r²SCAN+rVV10 with HSE06 band edges gives an interstitial Cr atom (Cr_i) in rhombohedral Bi2Te3 in R-3m (remark: a lower state may be missing; a further charge may be stable; a charge may not be stable; this method missed its lab check) a most positive stable charge of 3 e.
hybrid DFT (HSE06) predicts that an O atom occupying a N lattice site (ON) in ordered Sc0.125Al0.875N in Cm (ordered alloy, 2a site coordinated by 3 Al and 1 Sc at an average distance of 1.92 Å) (remark: a lower state may be missing; a further charge may be stable; this method missed its lab check) has a most positive stable charge of 1 e and a lowest charge state that is stable of -1 e.
DD-RSH-CAM predicts that a Ru atom occupying a Mo lattice site (RuMo) in 3R-MoS2 has a most positive stable charge of 1 e.
hybrid DFT (HSE06) gives Sb at a substitutional site (SbC) in cubic diamond (C) (remark: a further charge may be stable; this method missed its lab check) a most positive stable charge of 1 e and a lowest charge state that is stable of 0.00 e.
r²SCAN with HSE06 band edges predicts that a Ge atom occupying a Cu lattice site (GeCu) in cuprite (Cu2O) has a most positive stable charge of 1 e and a lowest charge state that is stable of -1 e.
DD-RSH-CAM gives an interstitial N atom (N_i) in trigonal Te in P3121 (remark: a lower state may be missing; this method missed its lab check) a most positive stable charge of 0.00 e and a lowest charge state that is stable of -1 e.
hybrid DFT (HSE06) gives a Si atom occupying an Al lattice site (SiAl) in sapphire (Al2O3) (remark: this method missed its lab check) a most positive stable charge of 1 e and a lowest charge state that is stable of -1 e.
DD-RSH-CAM predicts that F on O's site in HfZrO4 in P21 (an ordered alloy, on the 2a site with 2 Zr + 1 Hf + 1 O neighbours at a mean 2.21 Å) (remark: this method missed its lab check) has a most positive stable charge of 1 e.
hybrid DFT (HSE06) predicts that Cd at a substitutional site (CdGe) in Ge (remark: a further charge may be stable; this method missed its lab check) has a most positive stable charge of 0.00 e.
hybrid DFT (HSE06) gives an interstitial Mo atom (Mo_i) in ordered InAs0.25P0.75 in P-43m (alloy with ordered site occupancies) (remark: a lower state may be missing; a charge may not be stable; this method missed its lab check) a most positive stable charge of 4 e.
hybrid DFT (HSE06) gives a Mo atom occupying an Y lattice site (MoY) in YAG (Y3Al5O12) in Ia-3d a most positive stable charge of 3 e and a lowest charge state that is stable of -1 e.
r²SCAN with HSE06 band edges gives Nb on Al's site in zinc-blende AlAs in F-43m (remark: a charge may not be stable) a most positive stable charge of 2 e.
hybrid DFT (HSE06) gives an interstitial Co atom (Co_i) in B4C in Cm (remark: a lower state may be missing; this method missed its lab check) a most positive stable charge of 2 e and a lowest charge state that is stable of -1 e.
r²SCAN with HSE06 band edges predicts that Gd on Si's site in zinc-blende GeSi in F-43m (remark: this method missed its lab check) has a most positive stable charge of 1 e and a lowest charge state that is stable of -1 e.
hybrid DFT (HSE06) gives a Zn atom occupying a Ga lattice site (ZnGa) in GaSb (remark: not checked against measurements) a most positive stable charge of 0.00 e and a lowest charge state that is stable of -1 e.
hybrid DFT (HSE06) gives a W atom occupying a Sn lattice site (WSn) in rutile SnO2 (remark: a further charge may be stable) a most positive stable charge of 2 e and a lowest charge state that is stable of 0.00 e.